## VCr8 [I4/mmm], (100) surface, 4.2 Å film
MACE-MPA-0 (machine-learned potential) results
specific surface energy: 3.3 J m-2

## MgLa2NbO6 [R-3], (11-20) surface, 8.6 Å film
SevenNet-0 (machine-learned potential) results
specific surface energy: 0.7 J m-2

## Ca$_{4}$PtAu [P4/mmm, No. 123], (101)-oriented surface, 8.1 Å film
DFT-r2SCAN results
specific surface energy: 0.5 J m-2

## CuZn$_{2}$Al [Pmmn, No. 59], (100)-oriented surface, 6.4 Å film
DFT (LDA) results
remark: doubtful: it includes the strain energy of another functional's geometry
specific surface energy: 1.4 J m-2

## GeSiCSn [Pmm2, No. 25], (100)-oriented surface, 16.2 Å film
DFT-PBEsol results
specific surface energy: 0.6 J m-2

## Ta$_{2}$CN [P$\bar{6}$m2, No. 187], (11$\bar{2}$0)-oriented surface, 4.5 Å film
r²SCAN+SOC results
remark: doubtful: it includes the strain energy of another functional's geometry
specific surface energy: 3.1 J m-2

## PtNi$_{8}$ [I4/mmm, No. 139], (100)-oriented surface, 11.2 Å film
MEAM (force field) results
specific surface energy: 1.9 J m-2

## KAs$_{2}$ [C2/m, No. 12], (010)-oriented surface, 10.9 Å film
DFT-PBEsol results
specific surface energy: 0.4 J m-2

## YFe$_{2}$GeP [I4mm, No. 107], (100)-oriented surface, 3.9 Å film
PBEsol+SOC results
specific surface energy: 2.0 J m-2

## Mo$_{2}$PtPd$_{6}$ [C2/m, No. 12], (001)-oriented surface, 11.6 Å film
TM results
remark: doubtful: it includes the strain energy of another functional's geometry
specific surface energy: 2.9 J m-2

## InGa$_{4}$Al [C2/m, No. 12], (110)-oriented surface, 11.8 Å film
DFT (LDA) results
remark: doubtful: it includes the strain energy of another functional's geometry
specific surface energy: 0.7 J m-2

## CuAl$_{5}$ [P4/mmm, No. 123], (101)-oriented surface, 8.2 Å film
DFT (LDA) results
remark: doubtful: it includes the strain energy of another functional's geometry
specific surface energy: 1.2 J m-2

## BaCa [P4/nmm], (101) surface, 8.3 Å film
WC results
remark: doubtful: it includes the strain energy of another functional's geometry
specific surface energy: 0.4 J m-2

## TiVMoCo [F$\bar{4}$3m, No. 216], (110)-oriented surface, 6.3 Å film
DFT-HSE06 results
remark: doubtful: it includes the strain energy of another functional's geometry
specific surface energy: 3.0 J m-2

## La$_{2}$NiGa$_{6}$ [Fm$\bar{3}$m, No. 225], (110)-oriented surface, 9.4 Å film
DFT-HSE06 results
remark: doubtful: it includes the strain energy of another functional's geometry
specific surface energy: 1.1 J m-2

## HfTi2Al2 [P4/mbm], (100) surface, 11.1 Å film
DFT-r2SCAN results
specific surface energy: 2.1 J m-2

## AgZnPO$_{4}$ [I$\bar{4}$, No. 82], (100)-oriented surface, 7.7 Å film
r²SCAN+rVV10 results
specific surface energy: 0.8 J m-2

## Mg$_{2}$Ta$_{2}$O$_{7}$ [P$\bar{1}$, No. 2], (010)-oriented surface, 15.4 Å film
DFT-r2SCAN results
specific surface energy: 1.0 J m-2

## MgZn2 [C2/c], (001) surface, 12.1 Å film
DFT-r2SCAN results
specific surface energy: 0.5 J m-2

## Rb$_{3}$RhH$_{6}$ [Fm$\bar{3}$m, No. 225], (110)-oriented surface, 6.1 Å film
DFT-PBEsol results
specific surface energy: 0.3 J m-2

## CoPt2Ni4 [C2/m], (110) surface, 10.0 Å film
DFT-r2SCAN results
remark: doubtful: it includes the strain energy of another functional's geometry
specific surface energy: 2.4 J m-2

## Pt$_{3}$Sn$_{4}$ [C2/m, No. 12], (110)-oriented surface, 8.0 Å film
MS-PBEl results
remark: doubtful: it includes the strain energy of another functional's geometry
specific surface energy: 1.1 J m-2

## PoGa2Se4 [I4/m], (100) surface, 11.3 Å film
LAK results
remark: doubtful: it includes the strain energy of another functional's geometry
specific surface energy: 0.3 J m-2

## La$_{5}$PSb$_{4}$ [I4/mmm, No. 139], (110)-oriented surface, 12.7 Å film
DFT (LDA) results
remark: doubtful: it includes the strain energy of another functional's geometry
specific surface energy: 0.6 J m-2